Computed values

crystal  symmetry  system  method  remark  result
alpha-quartz GeO2  P3121  Hf on Ge's site next to Hf on Ge's site, charge +1, spin 1/2, about C1 symmetry, nucleus: Ge with 4 O at 1.73 to 1.74 Å, 3.36 Å from the atom with the most spin  r²SCAN on HSE06 geometries  a lower, rearranged state exists; the isotropic part lacks core polarization  ⁷³Ge Fermi contact hyperfine interaction 0.93 MHz; ⁷³Ge axial hyperfine parameter b (defined by A∥ = a + 2b) -0.07 MHz
Ir(111) with a quarter monolayer of O adsorbed at fcc hollows in a (2×2) pattern  -  C atom (bonded to 3 H and N; C-N 1.48 Å; one of 2 alike) of intact adsorbed AlH3(NMe3), coverage 0.98 per nm²  r²SCAN on r²SCAN+rVV10 geometries  at best metastable, as a reacted form is lower  C Bader charge (ground state) 0.32 e; final-state partial charge on C from Bader analysis, including the charge of the core hole -0.79 e; extra electrons in the adsorbate's Bader volumes with the core hole relative to the ground state (overestimate of charge transfer) 0.25
breaking of the Si–H bond in SiH(OH)2-H by aqueous OH⁻  -  3 further explicit waters, etchant at 1 mol/L, associative path  r²SCAN-D4/SMD//B3LYP-D4  this method missed its lab check  relative Gibbs energy of the post-reaction complex (25 °C, separated reactants as zero) -107.7 kJ mol⁻¹
gallium monoarsenide  -  As-Be pair (As_Ga–Be_Ga), in its lowest form at each charge  DD-r²SCAN  -  (0/-1) thermodynamic transition level above the valence band edge 1.05 eV; pressure coefficient of the energy separation from the VBM up to the (0/-1) level 22 meV/GPa; pressure coefficient of the (0/-1) transition level relative to the conduction band, as depth below the CBM 92 meV/GPa
thermal ALD of NiSi on Ni/Si-terminated NiSi(010) (axes b < a < c) from Ni(EtCp)2, then Si3H8  -  doses: 10 Pa for 2 s then 100 Pa for 10 s, with 5 s purges  a mean-field microkinetic model on optB88-vdW//rev-vdW-DF2 (worse than guessing on published processes)  this model missed its lab check; growth from the precursor alone may be false; the model has no sink for the precursor's carbon, so any that stays limits growth; no growth of NiSi, with solid C favoured; that may be false, as this functional puts deposition too far uphill  net GPC (Ni, 300 °C) 0.072 atoms/nm²; net GPC (Si, 300 °C) 0.14 atoms/nm²
BPSG (Si28B6P4O75 model, Si:B:P = 14:3:2)  -  reaction P=O + H2 → P(H)-OH of one molecule with one P=O bond, at one 1.45 Å bond picked for a low product, with the attacked P bonded to 4 O, and the double bond's O to 1 P  transition-state theory on r²SCAN+rVV10  not checked against measurements; the glass is a bond-switching model; other bonds change too; no tunnelling or back reaction  common logarithm of the preexponential factor A in s⁻¹ (T = 25 °C, zero-point contribution included) 12.5; log₁₀ k (k in s⁻¹, from the reactant complex, 400 °C) -0.7; base-10 logarithm of the per-bond reaction rate in s⁻¹ under equilibrium with the gas phase (p = 1 bar, T = 400 °C) -9.6; common logarithm of the preexponential factor A in s⁻¹ (T = 400 °C, zero-point contribution included) 12.3; log₁₀ k (k in s⁻¹, from the reactant complex, 900 °C) 4.7; base-10 logarithm of the per-bond reaction rate in s⁻¹ under equilibrium with the gas phase (p = 1 bar, T = 900 °C) -2.8
bare Si(111), with adatoms and rest atoms (2×2)  -  B atom (in BCl2; bonded to 2 Cl, and to Si of the surface) of reacted BCl3 (split into BCl2 (on Si) and Cl (on Si)), coverage 0.65 per nm²  r²SCAN+rVV10  the real surface's full reconstruction is left out; other products may be lower  length of the shortest boron–chlorine bond 1.75 angstrom; largest bond length d(B–Cl) 1.76 angstrom; B(adsorbate)-Si(surface) bond distance 2.01 angstrom; height h above the top non-H atom of the adsorbate-free slab 0.8 angstrom
α-cristobalite SiO2(101) with 4.9 single silanols per nm²  -  reaction B-O-H* + InMe3 → B-O-InMe2* + CH4 (next cycle's ligand exchange; following O-H* + BCl3 → O-BCl2* + HCl and then O-BCl2* + H2O → O-BCl(OH)* + HCl and then O-BCl(OH)* + H2O → O-B(OH)2* + HCl; the grafted B is bonded to one O of the surface), 1.63 nm² cell  HSE06-D3(BJ)//r²SCAN+rVV10  -  theoretical thin-slab E_g including surface states prior to reaction 7.70 eV; ε_HOMO of the starting slab relative to the vacuum level -8.98 eV; pre-reaction slab LUMO (vs. vacuum) -1.28 eV; theoretical HOMO–LUMO gap of the thin slab at the TS (including surface states) 5.77 eV
amorphous In-Ga-Zn oxide (In:Ga:Zn = 1:3:2)  -  O atom (of a hydroxyl; neighbours Zn at 2.04 Å (which has 4 O), Ga at 2.13 Å (6 O), In at 2.47 Å (5 O); H at 0.971 Å; 0.97 Å from the defect) at interstitial H (charge -1; as a hydroxyl; nearest metals Zn at 2.4 Å, Ga at 2.4 Å, In at 2.7 Å, Zn at 2.8 Å and Zn at 2.8 Å)  r2SCAN meta-GGA  not checked against measurements; a learned potential made the glass; metals trap two of the electrons, and in HSE06 such forms are almost never as stable as charge +1; without the cell's charged background, about 0.2 eV higher per unit of positive charge; with the core hole its sign may differ  O 1s BE shift (initial state only) vs. mean O BE of the defect-free film 0.68 eV; initial-state oxygen 1s core-electron binding energy minus that of the same atom without the defect 0.76 eV
4H-SiC  P63mc  Si on C's site next to Si on C's site, 4H polytype, charge +1, Cs symmetry, local vibrational mode: the 2nd highest of 3, in a phonon gap  HSE06 at r²SCAN's lattice  its lab check passed, but had no case like this  harmonic vibrational wavenumber 666 1/cm
P6_3mc AlN with a substitutional Te_N concentration of 6.7×10²⁰ cm⁻³ (1.39% of N sites)  -  periodic array of neutral dopants, at the undoped r2SCAN lattice, site symmetry m, no spin-orbit coupling  r2SCAN meta-GGA  not checked against measurements  change in energy on doping of the lowest component of the split majority-spin conduction band edge -1.158 eV; majority-spin spectral weight of the lowest CBM sublevel 12 %; doping-induced conduction band edge shift ΔE_c for the second split level from the bottom (majority spin) 0.089 eV; spectral weight of the second-lowest level into which the conduction band edge splits, majority spin 79 %
zincblende boron nitride  -  Ni dopant on a B site (Ni_B), charge +1, spin 1, about Cs symmetry, nucleus: N with 3 B at 1.53 to 1.55 Å and 1 Ni at 1.77 Å, 1.77 Å from the atom with the most spin  HSE06 hybrid DFT  -  isotropic ¹⁴N hfcc 9.37 MHz; ¹⁴N anisotropic hyperfine constant b (A∥ = a + 2b) 7.21 MHz; ¹⁴N NQCC 0.43 MHz; quadrupole asymmetry parameter 0.02; spin-up minus spin-down electron count in the atom's Voronoi cell 0.250 electrons; spin-up minus spin-down s occupation in the atom's PAW sphere 0.010 electrons
bare Co(0001) slab  -  surface Co atom (bonded to 9 Co, and to F of the adsorbate; level with the adsorbate-free surface's top heavy atom; one of 7 alike) beside the adsorbed product of the step WF6 → WF5* + F*, coverage 1.19 per nm²  r²SCAN ΔSCF on r²SCAN+rVV10 geometries  its lab check passed, but had no case like this; its calibration, in a metal, may not carry over; the product may have lower forms; about the mean of a spin-split line  E_B(Co 2p3/2) (E_F = 0, calibrated to one experimental line) 778.32 eV
interstitial H in the GeO2/Ge(110) interface region  -  1.8 Å into the amorphous GeO2 from interface 2, bonded to 1 O at charge +1, bonded to 1 O at charge -1  r2SCAN meta-GGA  one site in one model; the H stays a proton, with its electrons on the stack's own atoms; its depth differs with its charge; the same calculation in HSE06 missed its lab check  disproportionation energy U_eff for 2 D^q → D^(q+1) + D^(q−1), q = 0 -0.39 eV
In-Ga-Zn oxide (amorphous, 1:1:4 metal atomic ratio)  -  O atom (neighbours Ga at 1.81 Å (which has 4 O), Zn at 1.95 Å (4 O), Zn at 1.95 Å (4 O)), defect-free, quenched sample 5  r2SCAN meta-GGA  not checked against measurements; a learned potential made the glass  O 1s BE shift (initial state only) vs. mean O BE of the defect-free film -0.44 eV
elementary step SiH2I2* → SiHI2* + H* on CoSi2(111) (Si termination) with CO pre-adsorbed at 3.6 per nm²  -  1.12 nm² cell  optB88-vdW//rev-vdW-DF2  the same calculation in rev-vdW-DF2 missed its lab check on clean surfaces' barriers  forward activation barrier from the adsorbed reactant 0.74 eV; reverse barrier referenced to the products adsorbed separately 1.23 eV; saddle-point energy with respect to the gaseous reactant 0.01 eV
amorphous In-Zn mixed oxide with a molar In-to-Zn ratio of 1:1  -  Zn atom (bonded to 4 O at 1.89 to 2.05 Å), defect-free, quenched sample 5  r²SCAN with semicore states  such values missed their lab check; a learned potential made the glass; the sign means little, as η is near 1  ⁶⁷Zn quadrupole coupling C_Q (eQV_zz/h) -22.1 MHz
formation of SiH2N(CH3)2* and H* from SiH3N(CH3)2* on the Co/Si-terminated CoSi(100) slab with CO preadsorbed at a surface density of 3.4 nm⁻²  -  1.17 nm² cell  r²SCAN+rVV10//rev-vdW-DF2  the same calculation in rev-vdW-DF2 missed its lab check on clean surfaces' barriers; the slab's lower magnetic state isn't used; the clean surface's value is doubtful  change in transition-state energy from the clean surface, with both energies relative to the gas -0.16 eV
hafnium zirconate  Pc, monoclinic  N dopant on an O site (N_O), polar orthorhombic phase, Hf and Zr in alternate (001) planes, charge +2, at a 3-fold site of O, C1 symmetry, local vibrational mode: the only one, mainly a stretch of O-N  r2SCAN meta-GGA  -  KE(defect N)/KE(mode) 0.53; normalized kinetic energy distribution (KED) weight in the mode for a neighboring O atom 1.40 Å away from the defect's N 0.45
amorphous In-Ga mixed oxide with a molar In-to-Ga ratio of 1:2  -  In atom (bonded to 5 O and 1 H; to 5 O without the defect; 2.04 Å from the defect) at an O vacancy holding one H (charge +1; as H on metal; the missing O was bonded to 3 In and 1 Ga; nearest metals Ga at 1.9 Å, In at 2.1 Å, In at 2.3 Å, In at 2.7 Å and In at 3.6 Å)  HSE06 on r²SCAN geometries  such values missed their lab check, which had only other elements; a learned potential made the glass  C_Q(¹¹⁵In) 193 MHz
an extra Mo atom in amorphous Hf2Si2O5N2  -  charge +5, mean over cells' lowest sites  r2SCAN meta-GGA  this method missed its lab check; a learned potential made the glass  distance from Mo to its nearest neighbor 1.77 angstrom
diamond(100)-(2×1), with one H on each dimer atom, after replacing 7.9 H per nm² by Br  -  1.01 nm² cell  r²SCAN+rVV10  -  Q_Bader (mean) of added Br bound to 1 C -0.12 e; mean Br-C bond length for added Br bonded to 1 C 1.960 angstrom
isolated Zn adatom on Al(110)  -  -  r²SCAN+rVV10  this method missed its lab check on barriers  adatom migration barrier for hopping in the most favourable direction 0.403 eV; hopping diffusion barrier along the second easiest direction 0.759 eV; adatom–surface atom exchange barrier, E_ex 0.461 eV
(0001)-oriented α-Al2O3 with a hydroxylated surface (15.3 bridging OH sites/nm²)  -  band of the bend of CH bonded to two C (the 6th highest in wavenumber of 9 such; one mode per cell) at the reacting site after the step O-H* + SiPh(OMe)3 → O-SiPh(OMe)2* + MeOH, 1.4 nm² cell  DFT (PBEsol)  such values missed their lab check in r2SCAN+rVV10; the product may have lower forms  ω_harm 902 1/cm